Simulation summary

r2SCAN meta-GGA gives BaRhIn6 intermetallic (P4/mmm, No. 123) a shear modulus G of 27 GPa and a modulus of elasticity in tension of 70 GPa.
r2SCAN meta-GGA gives Tl2Cu2GeTe4 (Fmm2) a shear modulus G of 15 GPa and a modulus of elasticity in tension of 39 GPa.
r2SCAN meta-GGA gives LaYAu3 intermetallic (Cmcm, No. 63) a shear modulus G of 19 GPa and a modulus of elasticity in tension of 53 GPa.
r2SCAN meta-GGA predicts that Cu16Ga15WSe24S8 (P1, No. 1) has a shear modulus G of 33 GPa and a modulus of elasticity in tension of 86 GPa.
r2SCAN meta-GGA gives Zr2V3Ru (P63/mmc) a shear modulus G of 47 GPa and a modulus of elasticity in tension of 129 GPa.
r2SCAN+rVV10 predicts that the yttrium indium selenide Y2InSe (Cmcm, No. 63) has a shear modulus G of 39 GPa and a modulus of elasticity in tension of 100 GPa.
r2SCAN meta-GGA gives the yttrium ruthenium germanide Y2Ru3Ge5 (Ibam, No. 72) a shear modulus G of 76 GPa and a modulus of elasticity in tension of 196 GPa.
r2SCAN meta-GGA predicts that Mn3O5(OH) (Cm, No. 8) has a shear modulus G of 70 GPa and a modulus of elasticity in tension of 183 GPa.
r2SCAN+rVV10 gives TeSe (P3121, No. 152) a shear modulus G of 13 GPa and a modulus of elasticity in tension of 34 GPa.
r2SCAN+U+rVV10 predicts that SrNiTeO6 (P312, No. 149) has a shear modulus G of 56 GPa and a modulus of elasticity in tension of 144 GPa.
r2SCAN meta-GGA gives CaCu4Ga2 intermetallic (I4/mmm, No. 139) a shear modulus G of 40 GPa and a modulus of elasticity in tension of 106 GPa.
r2SCAN meta-GGA predicts that CaFe2O4-type CaCo2O4 has a shear modulus G of 130 GPa and a modulus of elasticity in tension of 326 GPa.